First-principles data

Ti6CS2 (C2/m) | r2SCAN | CIELAB lightness: 78 | color coordinate a*: 0.00 | b* value: 3 | C* value in CIELAB color space: 3
PbReO4I (Pmn21) | r2SCAN shifted to the HSE06 gap + spin-orbit coupling | n (E ∥ a, λ = 589 nm): 2.69 | n_b(589 nm): 2.47 | index of refraction along c at a wavelength of 589 nm: 2.35
tetragonal Rb2PdF5 (P4/mmm) | r2SCAN | nearest-neighbour bond length d(Pd–F): 1.96 Å | nearest-neighbour bond length d(Rb–F): 3.01 Å
orthorhombic Mg5Rh6P (Immm) | r2SCAN | width of the energy range where the principal components of Re ε differ in sign: 0.00 eV | average interband contribution to Im(ε) in the 800–2500 nm range: 28
orthorhombic Nb2VGe6 (C222) | r2SCAN | compression modulus: 144 GPa
orthorhombic W3Fe (Cmmm) | r2SCAN | density of electronic states at ε_F: 0.49 per eV per atom
cubic Co10GaB3 (Fm-3m) | r2SCAN | cell volume per atom: 9.9 Å³ per atom
orthorhombic Ta3NiB3 (Cmcm) | r2SCAN | reflectance at a wavelength of 450 nm: 48 % | reflectance at a wavelength of 550 nm: 48 % | reflectance at a wavelength of 633 nm: 50 % | reflectance at a wavelength of 650 nm: 50 %
C12H6F2N2O4Zn (Fdd2) | r2SCAN+rVV10 | zinc electric field gradient (V_zz): -4.14 ×10²¹ V/m² | Zn quadrupolar asymmetry parameter η_Q: 0.95 | unsigned quadrupole coupling constant (QCC) of Zn: 12.2 MHz | highest-frequency Zn NQR line: 3.25 MHz | nitrogen electric field gradient (V_zz): -6.98 ×10²¹ V/m² | N quadrupolar asymmetry parameter η_Q: 0.16
trigonal BaPbTeO6 (P312) | HSE06 | calculated min. direct gap: 3.40 eV | calculated band gap with SOC: 3.37 eV | calculated minimum direct band gap with spin-orbit coupling: 3.41 eV
triclinic C16H26N2S2 (P-1) | r2SCAN+rVV10 | nearest-neighbour bond length d(C–H): 1.09 Å | shortest C–C distance: 1.37 Å | nearest-neighbour bond length d(C–N): 1.42 Å | nearest-neighbour bond length d(C–S): 1.73 Å
tetragonal Hf5VSb2 (I4/mcm) | r2SCAN | avg. Bader charge (Hf): 0.90 e | avg. Bader charge (V): -1.16 e | avg. Bader charge (Sb): -1.67 e
tetragonal Rb2Mg2BiAs (P4mm) | r2SCAN+rVV10 | cell volume per atom: 31.6 Å³ per atom
monoclinic GeN2Br2 (C2/m) | HSE06 | calculated min. direct gap: 3.59 eV | calculated band gap with SOC: 3.13 eV
tetragonal Sc2NiPt (P4/mmm) | r2SCAN | calculated band gap with SOC: 0.00 eV
orthorhombic Pd6AgZn2 (Fmmm) | r2SCAN | 4d orbital population per Pd atom (occupied states): 9.5 | E_F-referenced center of mass of the occupied Pd 4d partial DOS: -2.35 eV | 4d orbital population per Ag atom (occupied states): 9.8 | E_F-referenced center of mass of the occupied Ag 4d partial DOS: -4.54 eV | 3d orbital population per Zn atom (occupied states): 10 | E_F-referenced center of mass of the occupied Zn 3d partial DOS: -6.98 eV
LuOBr (P4/nmm) | r2SCAN+rVV10 shifted to the HSE06 gap | long-wavelength refractive index: 2.01 | ε_inf: 4.05 | n(589 nm): 2.05 | double refraction at long wavelengths: 0.103 | Δn at 589 nm: 0.111 | V-number: 39
monoclinic Sc2ZrAg6 (C2/m) | r2SCAN | volume-normalised absorption cross-section of a small spherical particle in water over 400–700 nm: 20 μm²/μm³ | volume-normalised absorption cross-section of a small spherical particle in water over 700–1350 nm: 5.8 μm²/μm³
rhombohedral Ni2CuSi4 (R-3m) | r2SCAN | ΔE_f: -0.28 eV atom⁻¹
monoclinic AgAu2Sn6 (C2/m) | r2SCAN | Drude plasma energy ħΩ_p: 4.17 eV | rms band velocity at the Fermi level: 7.57 ×10⁵ m/s | electrical resistivity times electron MFP: 22.3 ×10⁻¹⁶ Ω m² | min. plasma freq.: 3.55 eV | maximum Drude plasma frequency: 4.72 eV | electrical resistivity times electron mean free path (ρ·λ) for transport along the best axis: 18.4 ×10⁻¹⁶ Ω m²
monoclinic Sc4SiSeS2 (P2/m) | r2SCAN | position of the reflectivity dip: 720 nm | reflectivity at the dip wavelength: 33 %
ScNi2IrB (P4/mmm) | r2SCAN | volume-normalised absorption cross-section of a small spherical particle in water over 400–700 nm: 14 μm²/μm³ | volume-normalised absorption cross-section of a small spherical particle in water over 700–1350 nm: 5.5 μm²/μm³
Ta2Rh3Pt3 (Pmmm) | r2SCAN | shear elastic modulus: 141 GPa | tensile modulus: 363 GPa | Poisson ratio: 0.29 | density ρ: 17.4 g/cc | inverse volume compressibility: 289 GPa | A_U: 0.26
triclinic C10H28Cl2N2O2S2 (P-1) | r2SCAN + spin-orbit coupling | band gap E_g including spin-orbit coupling (r2SCAN): 5.06 eV